Computed values

* KInSe (Cmcm): r2SCAN with spin–orbit coupling valence spin splitting 0.00 meV, valence spin splitting coefficient α 0.00 eV Å, conduction spin splitting 0.00 meV, conduction spin splitting coefficient α 0.00 eV Å
* InMo3Te3 (P63/m): r2SCAN+rVV10 (remark: metallic, and in good metals electrons carry most of the heat) bulk over shear modulus 1.67, longitudinal sound speed 3.22 km/s, transverse sound speed 1.86 km/s, mean sound speed 2.06 km/s, Debye temperature 209 K, minimum lattice thermal conductivity 0.45 W/(m K)
* Rh₂PdSn₄ (C2/m): DFT (r2SCAN) plasma frequency 4.18 eV, rms Fermi velocity 6.54 ×10⁵ m/s, resistivity times mean free path 19.2 ×10⁻¹⁶ Ω m², lowest plasma frequency 3.25 eV, highest plasma frequency 4.64 eV, resistivity times mean free path along best axis 15.7 ×10⁻¹⁶ Ω m²
* KLiFeBr₄ (I4̄): hybrid DFT (HSE06) sizes of the largest moments within atomic spheres (Fe) 3.57 μB
* Fe₆CoRu (R3̄m): DFT (r2SCAN) width of hyperbolic range 0.00 eV, mean interband ε2 from 800 to 2500 nm 59
* BaNiPuSe₃ (Cmcm): r2SCAN+rVV10 magnetisation 0.31 T, spin polarisation at Fermi level 100 %
* K₈Rh₃O₈ (C2/m): DFT (r2SCAN) magnetic moment 0.05 μB per atom
* FeCu₄ (R3̄m): DFT (r2SCAN) magnetic moment 0.00 μB per atom; vs measured: Fe0.2Cu0.8 (alloy, fcc, Fm-3m): saturation moment per atom 0.61 μB (nanostructure, per Fe atom, extrapolated to 0 K, nanocrystalline metastable alloy, magnetization)
* Sr₂GeN₂ (Cmce): DFT (r2SCAN) colour CIELAB (L*) 52, colour CIELAB (a*) 0.00, colour CIELAB (b*) -8, colour CIELAB (C*) 8
* La₂AuSn₃ (Fmmm): DFT (r2SCAN) reflectance (450 nm) 47 %, reflectance (550 nm) 48 %, reflectance (633 nm) 53 %, reflectance (650 nm) 54 %
* RhPt₃Sb₈ (R3̄): DFT (r2SCAN) states at the Fermi level per eV per atom of its element (Rh 4d) 0.14, states at the Fermi level per eV per atom of its element (Pt 5d) 0.052, states at the Fermi level per eV per atom of its element (Sb 5s) 0.015, states at the Fermi level per eV per atom of its element (Sb 5p) 0.31
* KAg₂MnBr₆ (P1): r2SCAN+U+rVV10 Neel temperature 12 K, mean field temperature 39 K, Curie Weiss temperature -15 K, magnon bandwidth 6.6 meV, fastest magnon speed 4.4 km/s
* C₁₂H₁₂BiBr₃N₂ (P1̄): r2SCAN+rVV10 energy above hull 172 meV/atom, cohesive energy 4.72 eV/atom, density 2.75 g/cm³, formation energy with spin-orbit coupling -0.134 eV/atom
* Ca₂AcSnN (P4/mmm): r2SCAN+rVV10 formation energy -1.12 eV per atom
* HfCrCo₄ (F4̄3m): DFT (r2SCAN) magnetisation 1.44 T, spin polarisation at Fermi level -53 %
* SrZnGaAl2 (Imm2): DFT (r2SCAN) volume 20.9 Å³ per atom